Calculated properties

HISS predicts that O vacancy in the vicinity of the a-InGaZnO₄/a-HfO₂ interface (distance to interface 2 = 2.0 Å, in a-InGaZnO₄, nearest neighbors 2 × Ga, 1 × In, 1 × Zn) (remark: one site in one model; one charge is only metastable; the glass itself may hold the carrier; a nearby site is lower; a lower state of another sort isn't counted; not converged with the cell's size; a lower structure may be missing; the same calculation in HSE06 missed its lab check) has a (+2/0) charge transition level above the VBM of amorphous InGaZnO₄ of 3.68 eV.